TASK on r2SCAN geometries run on 4H-SiC (P63mc) doped with 7.6×10²⁰ cm⁻³ Se (1.56% of the Si sublattice), periodic supercell, dopant charge state q = 0, k site next to 4 C, undoped r2SCAN cell parameters, site point group 3m, SOC not included (remark: not checked against measurements; another form is close in energy, and other methods may prefer it) finished: EV(doped) − EV(undoped) with the host cores aligned = -0.024 eV, Bloch character retained by the valence band edge = 99 %, fraction of the valence band edge state on selenium = 0.3 %, energy shift of the bottom of the conduction band on doping, with the cores of the host atoms lined up = -0.133 eV, unfolded weight at the conduction band edge Ec = 79 %, Se character at the bottom of the conduction band = 12 %
TASK on r2SCAN geometries run on α-Ga2O3 (R-3c) with Mo on 1.56% of the Ga sites (6.5×10²⁰ cm⁻³), periodic array of neutral dopants, at the undoped r2SCAN lattice, no spin-orbit coupling (remark: not checked against measurements) finished: EV(doped) − EV(undoped) with the host cores aligned = -0.015 eV, Bloch character retained by the valence band edge = 98 %, fraction of the valence band edge state on molybdenum = 0.1 %, valence band edge spin splitting (minority minus majority) = 0.004 eV, energy shift of the bottom of the conduction band on doping, with the cores of the host atoms lined up = 0.050 eV, unfolded weight at the conduction band edge Ec = 98 %
DFT-r2SCAN run on Sc-substituted GaN (P63mc, Ga-site dopant fraction 6.25%, dopant concentration 2.7×10²¹ cm⁻³), regularly spaced neutral dopants, constrained to the pristine r2SCAN cell, no SO coupling (remark: not checked against measurements) finished: EV(doped) − EV(undoped) with the host cores aligned = -0.094 eV, Bloch character retained by the valence band edge = 91 %, fraction of the valence band edge state on scandium = 1.0 %, energy shift of the bottom of the conduction band on doping, with the cores of the host atoms lined up = 0.112 eV, unfolded weight at the conduction band edge Ec = 96 %, Sc character at the bottom of the conduction band = 0.8 %
DFT-r2SCAN run on Pb-doped SnO2 (P42/mnm, 2.08% of Sn sites substituted, 5.7×10²⁰ cm⁻³), regularly spaced neutral dopants, constrained to the pristine r2SCAN cell, no SO coupling (remark: not checked against measurements) finished: EV(doped) − EV(undoped) with the host cores aligned = -0.006 eV, Bloch character retained by the valence band edge = 100 %, fraction of the valence band edge state on lead = 0.0 %, energy shift of the bottom of the conduction band on doping, with the cores of the host atoms lined up = -0.067 eV, unfolded weight at the conduction band edge Ec = 98 %, Pb character at the bottom of the conduction band = 4.2 %
LAK on r2SCAN+rVV10 geometries run on 2H-MoTe2:Br (P63/mmc, [Br] = 4.1×10²⁰ cm⁻³, 1.56% of Te sites), bulk van der Waals crystal, ordered neutral dopants, lattice fixed at undoped-host r2SCAN+rVV10 values, 3m site, without spin-orbit coupling (remark: not checked against measurements; another form is close in energy, and other methods may prefer it) finished: EV(doped) − EV(undoped) with the host cores aligned = -0.016 eV, Bloch character retained by the valence band edge = 99 %, fraction of the valence band edge state on bromine = 0.1 %, valence band edge spin splitting (minority minus majority) = 0.013 eV, energy shift of the bottom of the conduction band on doping, with the cores of the host atoms lined up = -0.036 eV, unfolded weight at the conduction band edge Ec = 88 %
LAK on r2SCAN geometries run on B-doped ZnO (P63mc, 1.39% of Zn sites substituted, 5.9×10²⁰ cm⁻³), regularly spaced neutral dopants, constrained to the pristine r2SCAN cell, no SO coupling (remark: not checked against measurements) finished: EV(doped) − EV(undoped) with the host cores aligned = -0.030 eV, Bloch character retained by the valence band edge = 93 %, fraction of the valence band edge state on boron = 0.0 %, energy shift of the bottom of the conduction band on doping, with the cores of the host atoms lined up = -0.047 eV, unfolded weight at the conduction band edge Ec = 98 %, B character at the bottom of the conduction band = 0.4 %
TASK on r2SCAN geometries run on F-43m InSb host with gallium incorporated at 3.12% of the indium lattice positions (4.5×10²⁰ cm⁻³), periodically arranged neutral impurities, cell dimensions from r2SCAN+rVV10 for the undoped crystal, no spin-orbit interaction (remark: not checked against measurements) finished: EV(doped) − EV(undoped) with the host cores aligned = -0.007 eV, Bloch character retained by the valence band edge = 100 %, fraction of the valence band edge state on gallium = 0.4 %, energy shift of the bottom of the conduction band on doping, with the cores of the host atoms lined up = -0.049 eV, unfolded weight at the conduction band edge Ec = 99 %, Ga character at the bottom of the conduction band = 2.8 %
DFT-r2SCAN run on GaAlAs2 (P-4m2) with Si on 6.25% of the Al sites (6.8×10²⁰ cm⁻³), ordered alloy, periodic array of neutral dopants, at the undoped r2SCAN lattice, no spin-orbit coupling (remark: not checked against measurements) finished: EV(doped) − EV(undoped) with the host cores aligned = -0.043 eV, Bloch character retained by the valence band edge = 99 %, fraction of the valence band edge state on silicon = 0.4 %, energy shift of the bottom of the conduction band on doping, with the cores of the host atoms lined up = -0.058 eV, unfolded weight at the conduction band edge Ec = 96 %, Si character at the bottom of the conduction band = 1.3 %
TASK on r2SCAN geometries run on F-43m CdTe host with antimony incorporated at 6.25% of the tellurium lattice positions (9.0×10²⁰ cm⁻³), periodically arranged neutral impurities, cell dimensions from r2SCAN+rVV10 for the undoped crystal, no spin-orbit interaction (remark: not checked against measurements) finished: EV(doped) − EV(undoped) with the host cores aligned = 0.249 eV, Bloch character retained by the valence band edge = 82 %, fraction of the valence band edge state on antimony = 19 %, energy shift of the bottom of the conduction band on doping, with the cores of the host atoms lined up = 0.107 eV, unfolded weight at the conduction band edge Ec = 99 %, Sb character at the bottom of the conduction band = 2.9 %
DFT-r2SCAN run on ZnTe (F-43m) with Cl on 6.25% of the Te sites (1.1×10²¹ cm⁻³), periodic array of neutral dopants, at the undoped r2SCAN+rVV10 lattice, no spin-orbit coupling (remark: not checked against measurements) finished: EV(doped) − EV(undoped) with the host cores aligned = -0.143 eV, Bloch character retained by the valence band edge = 91 %, fraction of the valence band edge state on chlorine = 0.9 %, energy shift of the bottom of the conduction band on doping, with the cores of the host atoms lined up = -0.398 eV, unfolded weight at the conduction band edge Ec = 83 %, Cl character at the bottom of the conduction band = 3.9 %
TASK on r2SCAN geometries run on GaAlAs2 (P-4m2) containing 1.4×10²¹ Mg atoms/cm³ in place of 12.5% of the Al atoms, ordered-alloy model without spin-orbit coupling, periodic arrangement of neutral dopant atoms, undoped bulk r2SCAN cell dimensions (remark: not checked against measurements) finished: EV(doped) − EV(undoped) with the host cores aligned = 0.116 eV, Bloch character retained by the valence band edge = 96 %, fraction of the valence band edge state on magnesium = 0.8 %, energy shift of the bottom of the conduction band on doping, with the cores of the host atoms lined up = 0.082 eV, unfolded weight at the conduction band edge Ec = 98 %, Mg character at the bottom of the conduction band = 0.1 %
LAK on r2SCAN geometries run on Ge-substituted InN (P63mc, In-site dopant fraction 6.25%, dopant concentration 2.0×10²¹ cm⁻³), regularly spaced neutral dopants, constrained to the pristine r2SCAN cell, no SO coupling (remark: not checked against measurements) finished: EV(doped) − EV(undoped) with the host cores aligned = -0.035 eV, Bloch character retained by the valence band edge = 84 %, fraction of the valence band edge state on germanium = 0.2 %, energy shift of the bottom of the conduction band on doping, with the cores of the host atoms lined up = -0.216 eV, unfolded weight at the conduction band edge Ec = 95 %, Ge character at the bottom of the conduction band = 4.4 %
LAK on r2SCAN geometries run on F-43m SiGe host with oxygen incorporated at 1.56% of the germanium lattice positions (3.7×10²⁰ cm⁻³), ordered alloy, periodic array of neutral dopants, at the undoped r2SCAN lattice, site symmetry mm2, no spin-orbit coupling (remark: not checked against measurements) finished: EV(doped) − EV(undoped) with the host cores aligned = -0.045 eV, Bloch character retained by the valence band edge = 88 %, fraction of the valence band edge state on oxygen = 0.4 %, energy shift of the bottom of the conduction band on doping, with the cores of the host atoms lined up = -0.045 eV, unfolded weight at the conduction band edge Ec = 78 %, O character at the bottom of the conduction band = 2.1 %
DFT-r2SCAN run on F-43m SiGe host with sulfur incorporated at 1.56% of the germanium lattice positions (3.7×10²⁰ cm⁻³), ordered alloy at its undoped r2SCAN lattice constants, regularly spaced neutral dopants with local -43m symmetry, without spin-orbit effects (remark: not checked against measurements; another form is close in energy, and other methods may prefer it; its carriers are neither clearly free nor bound) finished: EV(doped) − EV(undoped) with the host cores aligned = -0.045 eV, Bloch character retained by the valence band edge = 97 %, fraction of the valence band edge state on sulfur = 0.6 %
DFT-r2SCAN run on F-43m SiGe host with selenium incorporated at 3.12% of the germanium lattice positions (7.3×10²⁰ cm⁻³), ordered-alloy model without spin-orbit coupling, periodic arrangement of neutral dopant atoms, undoped bulk r2SCAN cell dimensions (remark: not checked against measurements; its carriers are neither clearly free nor bound) finished: EV(doped) − EV(undoped) with the host cores aligned = -0.096 eV, Bloch character retained by the valence band edge = 97 %, fraction of the valence band edge state on selenium = 1.8 %
TASK on r2SCAN geometries run on BAs (F-43m) with Ge on 6.25% of the As sites (2.3×10²¹ cm⁻³), periodic array of neutral dopants, at the undoped r2SCAN lattice, no spin-orbit coupling (remark: not checked against measurements) finished: EV(doped) − EV(undoped) with the host cores aligned = 0.256 eV, Bloch character retained by the valence band edge = 96 %, fraction of the valence band edge state on germanium = 6.7 %, energy shift of the bottom of the conduction band on doping, with the cores of the host atoms lined up = 0.149 eV, unfolded weight at the conduction band edge Ec = 99 %, Ge character at the bottom of the conduction band = 2.5 %